r2SCAN+rVV10 predicts that HgI₂Cl₈ in C2/c has a formation energy of -0.5 eV per atom.
r2SCAN+rVV10 predicts that C₂₀H₁₈Cl₄N₈Pd₂ in P1̄ has a formation energy of -0.1 eV per atom.
r2SCAN gives La₅Pt₂Ag in I4/mcm a formation energy of -0.7 eV per atom.
r2SCAN predicts that Li₂Pd₂Cd₂InSn in P4̄m2 has a formation energy of -0.5 eV per atom.
r2SCAN gives CoNiRh₄Ga₂ in P4/mmm a formation energy of -0.4 eV per atom.
r2SCAN gives HfPtGa₆ in R3̄m a formation energy of -0.3 eV per atom.
r2SCAN+U+rVV10 gives TlMnSnCl₅ in C2/c a formation energy of -1.3 eV per atom.
r2SCAN gives Sr₂Rh₂Cu in Immm a formation energy of -0.2 eV per atom.